According to DFT-HSE06, LiTiRhPb (F-43m) (on the lattice of LiZrRhPb) has a nearest-neighbor distance averaged over all atoms of 2.812 Å and an average Ti-site bond length (8 nearest neighbors) of 2.812 Å.
According to DFT-r2SCAN, Y3IrAl3SnGe (P-6) (-1.5% uniaxial strain along [11-20]) has a D(E) averaged from about 0.2 eV below to about 0.2 eV above EF of 0.246 states/eV per atom, an elastic strain energy of 1.897 meV per atom and an axial stress under uniaxial loading (tensile positive) of -1.983 GPa.
At the LDA+U level, lead manganese tungstate (C2/m) (++− spin pattern) shows a largest local spin magnetic moment μ_spin of 4.116 μB and an E − E(FM start) of -10.61 meV per Mn atom.
According to DFT-PBEsol, Co2Pd3Fe4 (C2/m) has a cell volume per atom of 12.4 A^3/atom.
At the MACE-MPA-0 (machine-learned potential) level, CrFe3S4 (P-43m) shows a cell volume per atom of 17.2 A^3/atom.
At the DFT-r2SCAN level, Sc3Pd2Cu (P-3m1) (keeping the Sc3Au2Cu lattice) shows a nearest-neighbor distance averaged over all atoms of 2.888 Å and an average distance from the Pd site to its first coordination shell of 3.019 Å.
At the PET-OMat-S (machine-learned potential) level, YRuPt (Imma) shows a cell volume per atom of 18.4 A^3/atom.
According to SevenNet-l3i5 (machine-learned potential), HgZn5Te6 (P3m1) has a cell volume per atom of 30.7 A^3/atom.